Computed values

Task: estimate the EAM (force field) result for a PtAl(110) slab [P4/mmm, #123] (9.1 Å slab).
Answer: E$_{surf}$ 0.97 J m-2

Task: estimate the GGA-PBE result for the (11-20) surface of MgZnSe2 [R3m] (6.2 Å film).
Answer: E$_{surf}$ 0.39 J m-2

Q: What does SevenNet-l3i5 (machine-learned potential) give for a NaCoOTe(11-20) slab [R3m, #160] (4.9 Å slab) (remark: doubtful: the cells may differ in a second way, such as a distortion that only some of them made, so their differences needn't come from the stated change)?
A: The E$_{surf}$ is 0.14 J m-2.

Task: estimate the GGA-PBE result for a Sr$_{2}$HfTiO$_{6}$(100) slab [I4/m, #87] (8.4 Å slab) (remark: doubtful: it includes the strain energy of another functional's geometry).
Answer: E$_{surf}$ 1.11 J m-2

Q: What does GGA-PBEsol give for an Al$_{2}$S$_{3}$(10-11) slab [R-3c, #167] (7.5 Å slab)?
A: The E$_{surf}$ is 0.26 J m-2.

Q: What does r²SCAN give for a ZrTiGe$_{2}$Si$_{2}$(100) slab [C2, #5] (4.4 Å slab)?
A: The E$_{surf}$ is 1.25 J m-2.

Q: What does vdW-DF-cx give for the (110) surface of AgPS3 [C2/m] (5.7 Å film) (remark: doubtful: it includes the strain energy of another functional's geometry)?
A: The E$_{surf}$ is 0.22 J m-2.

Task: estimate the PBE+D3(BJ) result for a chalcopyrite AgGaS$_{2}$(110) slab (10.0 Å slab) (remark: doubtful: it includes the strain energy of another functional's geometry).
Answer: E$_{surf}$ 0.65 J m-2

Task: estimate the PET-OMAD-S (machine-learned potential) result for the (100) surface of Cd5S2Se2Te [Imm2] (8.6 Å film).
Answer: E$_{surf}$ 0.32 J m-2

Q: What does rigid-ion Morse (force field) give for a ZrTiO$_{4}$(100) slab [C2, #5] (4.9 Å slab) (remark: doubtful)?
A: The E$_{surf}$ is 1.76 J m-2.

Task: estimate the GGA-PBEsol result for a Sc$_{2}$Al(10-10) slab [P6$_{3}$/mmc, #194] (8.4 Å slab).
Answer: E$_{surf}$ 1.58 J m-2

Task: estimate the r²SCAN result for the (010) surface of Mg2CdHg2S2Te3 [Cm] (8.7 Å film) (remark: doubtful: it includes the strain energy of another functional's geometry).
Answer: E$_{surf}$ 0.26 J m-2

Task: estimate the PET-OMAD-S (machine-learned potential) result for a MoAl$_{12}$(001) slab [Im-3, #204] (11.4 Å slab).
Answer: E$_{surf}$ 1.27 J m-2

Q: What does SevenNet-l3i5 (machine-learned potential) give for the (11-20) surface of C3Si [R3m] (4.3 Å film)?
A: The E$_{surf}$ is 1.27 J m-2.

Task: estimate the GGA-PBEsol result for an Al$_{2}$CS(11-20) slab [R3m, #160] (6.8 Å slab).
Answer: E$_{surf}$ 1.17 J m-2

Task: estimate the DFT-LDA result for a SiC(10-10) slab [P6$_{3}$/mmc, #194] (12.4 Å slab) (remark: doubtful: it includes the strain energy of another functional's geometry).
Answer: E$_{surf}$ 3.45 J m-2
In experiments on SiC (hexagonal, P63mc), the mean surface energy is 3 J/m².